First-principles data

- rhombohedral ZrTiC2 (zirconium titanium carbide) (R-3m), (11-20) slab, 8.0 Å thick layer: PBEsol mean nearest-neighbour distance 2.141 Å, distance between the top and bottom atomic planes of the slab 6.298 Å, smallest interatomic separation 2.039 Å
- rhombohedral AlGaMgS4 (aluminum gallium magnesium sulfide) (R3m), sheet, number of layers: 1: PBE+D3(BJ) mean nearest-neighbour distance 2.325 Å, vertical distance between the top and bottom atoms 9.243 Å, lattice constant a 3.689 Å
- tetragonal BaS2Te (P-421m), (100) slab, 7.2 Å thick layer: r2SCAN mean nearest-neighbour distance 2.612 Å, distance between the top and bottom atomic planes of the slab 6.272 Å, smallest interatomic separation 2.386 Å
- rhombohedral AlBN2 (R3m), (11-20) slab, 5.7 Å thick layer: PBE mean nearest-neighbour distance 1.554 Å, distance between the top and bottom atomic planes of the slab 4.746 Å, smallest interatomic separation 1.452 Å
- wurtzite AlP (P63mc), (10-10) slab, 10.0 Å thick layer: r2SCAN mean nearest-neighbour distance 2.315 Å, distance between the top and bottom atomic planes of the slab 8.162 Å, smallest interatomic separation 2.243 Å
- Na2La2Sb2O (Imm2), (100) surface, 7.0 Å film: PBE mean nearest-neighbour distance 2.677 Å, distance between the top and bottom atomic planes of the slab 5.012 Å, smallest interatomic separation 2.216 Å
- delta-Ni3Sb, (100) slab, 6.3 Å thick layer: PBEsol mean nearest-neighbour distance 2.536 Å, distance between the top and bottom atomic planes of the slab 4.460 Å, smallest interatomic separation 2.515 Å
- CsCl-type AlCo, (110) slab, 6.0 Å thick layer: PBEsol mean nearest-neighbour distance 2.421 Å, distance between the top and bottom atomic planes of the slab 4.172 Å, smallest interatomic separation 2.388 Å
- TiSeTe (P3m1), sheet, 1 layer: PBE+D3(BJ) mean nearest-neighbour distance 2.611 Å, vertical distance between the top and bottom atoms 3.318 Å, lattice constant a 3.579 Å
- monoclinic AsB2N (C2/m), (010) slab, 6.6 Å thick layer: PBE mean nearest-neighbour distance 1.610 Å, distance between the top and bottom atomic planes of the slab 6.079 Å, smallest interatomic separation 1.436 Å
- Co3Al (Pm-3m), (111) surface, 8.1 Å film: PBEsol mean nearest-neighbour distance 2.415 Å, distance between the top and bottom atomic planes of the slab 6.541 Å, smallest interatomic separation 2.388 Å
- HgZn3S4 (P3m1), (11-20) surface, 3.9 Å film: PBEsol mean nearest-neighbour distance 2.266 Å, distance between the top and bottom atomic planes of the slab 2.653 Å, smallest interatomic separation 2.237 Å
- beta-Sn, (110) slab, 6.2 Å thick layer: PBEsol mean nearest-neighbour distance 2.972 Å, distance between the top and bottom atomic planes of the slab 3.993 Å, smallest interatomic separation 2.972 Å
- TaAs (I41md), (100) surface, 3.5 Å film: r2SCAN mean nearest-neighbour distance 2.520 Å, distance between the top and bottom atomic planes of the slab 4.878 Å, smallest interatomic separation 2.473 Å
- orthorhombic W-Mo compound WMo2 (Fmmm), (001) slab, 13.3 Å thick layer: PBEsol mean nearest-neighbour distance 2.669 Å, distance between the top and bottom atomic planes of the slab 10.94 Å, smallest interatomic separation 2.645 Å
- rhombohedral C (R-3m), sheet, layer count 2: rev-vdW-DF2 mean nearest-neighbour distance 1.423 Å, vertical distance between the top and bottom atoms 3.579 Å, mean spacing of neighbouring layers 3.579 Å
- monoclinic HfO2 (P21/c), (001) slab, 10.5 Å thick layer: PBE (remark: doubtful: the cells may differ in a second way, such as a distortion that only some of them made, so their differences needn't come from the stated change) mean nearest-neighbour distance 2.008 Å, distance between the top and bottom atomic planes of the slab 10.02 Å, smallest interatomic separation 1.979 Å
- monoclinic GeS2Se2Sn (Pm), sheet, layer count 4: PBE+D3(BJ) mean nearest-neighbour distance 2.526 Å, vertical distance between the top and bottom atoms 20.70 Å, mean spacing of neighbouring layers 5.889 Å
- Sb, (0001) film, about 15 Å thick, with Sn for the outermost Sb: PBEsol mean nearest-neighbour distance 2.925 Å, vertical distance between the top and bottom atoms 12.68 Å, nearest-neighbour separation between a substitutional atom and the host film 2.897 Å
- tetragonal CaPd2As2 (calcium palladium arsenide) (I4/mmm), (100) slab, 4.3 Å thick layer: r2SCAN mean nearest-neighbour distance 2.521 Å, distance between the top and bottom atomic planes of the slab 2.559 Å, smallest interatomic separation 2.440 Å
- Nb, (001) film, t ≈ 12 Å, outermost Nb atoms replaced with Fe: PBE mean nearest-neighbour distance 2.716 Å, vertical distance between the top and bottom atoms 9.016 Å, nearest-neighbour separation between a substitutional atom and the host film 2.620 Å
- MoCoNiCu (I-4m2), (100) surface, 5.4 Å film: PBE mean nearest-neighbour distance 2.474 Å, distance between the top and bottom atomic planes of the slab 3.599 Å, smallest interatomic separation 2.424 Å
- orthorhombic GeSe2 (Fdd2), (010) slab, 9.8 Å thick layer: PBEsol mean nearest-neighbour distance 2.389 Å, distance between the top and bottom atomic planes of the slab 8.822 Å, smallest interatomic separation 2.368 Å
- V-Fe compound VFe, (110) film, t ≈ 10 Å, outermost V atoms replaced with Al: PBE mean nearest-neighbour distance 2.379 Å, vertical distance between the top and bottom atoms 8.235 Å, nearest-neighbour separation between a substitutional atom and the host film 2.503 Å